## orthorhombic Ti₂LiO₄ (space group No. 74)
r2SCAN+U results
ρ_calc: 3.68 g/cm³
energy above the convex hull of competing phases: 0 meV per atom

## monoclinic SnNiLa₂S₆ (space group No. 14)
r2SCAN+rVV10 results
ρ_calc: 4.99 g/cm³
energy above the convex hull of competing phases: 57 meV per atom
E_coh: 5.03 eV atom⁻¹

## γ-CuI (space group No. 216)
DFT (r2SCAN) results
ρ_calc: 5.80 g/cm³
energy above the convex hull of competing phases: 21 meV per atom
E_coh: 2.77 eV atom⁻¹
experimental value: density = 5.63 g/cm³ (298 K), cohesive energy = 2.65 eV per atom

## AgAt (space group F-43m)
r2SCAN+rVV10 results
ρ_calc: 7.03 g/cm³

## triclinic La₂SiO₄ (space group No. 1)
DFT (r2SCAN) results
ρ_calc: 5.35 g/cm³
energy above the convex hull of competing phases: 59 meV per atom
E_coh: 6.75 eV atom⁻¹

## V3SnC (space group Pm-3m)
DFT (r2SCAN) results
ρ_calc: 6.86 g/cm³
energy above the convex hull of competing phases: 105 meV per atom
E_coh: 5.27 eV atom⁻¹
DOS at E_F: 0.75 per eV per atom

## tetragonal Ga₄CuCo₂ (space group No. 123)
DFT (r2SCAN) results
ρ_calc: 8.30 g/cm³
energy above the convex hull of competing phases: 49 meV per atom
E_coh: 3.67 eV atom⁻¹
DOS at E_F: 0.33 per eV per atom

## TiAg5Hg (space group P4mm), no spin
DFT (r2SCAN) results
ρ_calc: 10.62 g/cm³
E_coh: 2.79 eV atom⁻¹
DOS at E_F: 0.504 per eV per atom

## tetragonal RhCrSbO₆ (space group No. 102)
r2SCAN+U results
ρ_calc: 6.46 g/cm³
energy above the convex hull of competing phases: 24 meV per atom

## orthorhombic Ba₃Ti₂ReO₁₂B₂ (space group No. 46)
DFT (r2SCAN) results
ρ_calc: 5.80 g/cm³
E_coh: 6.40 eV atom⁻¹

## triclinic WIn₂O₃ (space group No. 2)
DFT (r2SCAN) results
ρ_calc: 7.83 g/cm³
E_coh: 5.07 eV atom⁻¹

## triclinic ordered Ga₁.₅Al₀.₅O₃ (space group No. 2)
DFT (r2SCAN) results
ρ_calc: 5.42 g/cm³
energy above the convex hull of competing phases: 3 meV per atom
E_coh: 5.30 eV atom⁻¹

## trigonal BeLiNaS₂ (space group No. 156)
r2SCAN+rVV10 results
ρ_calc: 2.13 g/cm³
energy above the convex hull of competing phases: 76 meV per atom
E_coh: 3.83 eV atom⁻¹

## triclinic InSbSiSe₅ (space group No. 2)
r2SCAN+rVV10 results
ρ_calc: 4.95 g/cm³
energy above the convex hull of competing phases: 37 meV per atom
E_coh: 3.43 eV atom⁻¹

## triclinic PdFeSbO₅ (space group No. 2)
r2SCAN+U+rVV10 results
ρ_calc: 6.66 g/cm³
DOS at E_F: 0.099 per eV per atom

## Ba2GaSe3 (space group C2/c)
DFT (r2SCAN) results
ρ_calc: 4.89 g/cm³
energy above the convex hull of competing phases: 38 meV per atom
E_coh: 4.20 eV atom⁻¹

## orthorhombic Y₂Si₃ (space group No. 44)
DFT (r2SCAN) results
ρ_calc: 4.11 g/cm³
E_coh: 5.12 eV atom⁻¹
DOS at E_F: 0.413 per eV per atom

## monoclinic NiCu₃O₆ (space group No. 12)
r2SCAN+U results
ρ_calc: 5.49 g/cm³
energy above the convex hull of competing phases: 82 meV per atom

## ZnSnSe2 (space group P3m1)
r2SCAN+rVV10 results
ρ_calc: 5.52 g/cm³
energy above the convex hull of competing phases: 90 meV per atom
E_coh: 3.20 eV atom⁻¹

## tetragonal ZnPd₂CoFeV₃ (space group No. 99)
DFT (r2SCAN) results
ρ_calc: 8.58 g/cm³
energy above the convex hull of competing phases: 81 meV per atom
E_coh: 4.35 eV atom⁻¹
DOS at E_F: 0.56 per eV per atom

## HfSn2O6 (space group Pbcn)
r2SCAN+rVV10 results
ρ_calc: 7.92 g/cm³
energy above the convex hull of competing phases: 25 meV per atom
E_coh: 5.98 eV atom⁻¹

## triclinic Co₂LaAs₃ (space group No. 2)
r2SCAN+rVV10 results
ρ_calc: 7.17 g/cm³
energy above the convex hull of competing phases: 75 meV per atom
E_coh: 4.59 eV atom⁻¹
DOS at E_F: 0.26 per eV per atom

## SnNb2O7 (space group P21/c)
r2SCAN+rVV10 results
ρ_calc: 5.80 g/cm³
energy above the convex hull of competing phases: 2 meV per atom
E_coh: 6.33 eV atom⁻¹

## trigonal Bi₃Pd₃Y (space group No. 143)
r2SCAN+rVV10 results
ρ_calc: 10.27 g/cm³
energy above the convex hull of competing phases: 127 meV per atom
E_coh: 4.12 eV atom⁻¹
DOS at E_F: 0.33 per eV per atom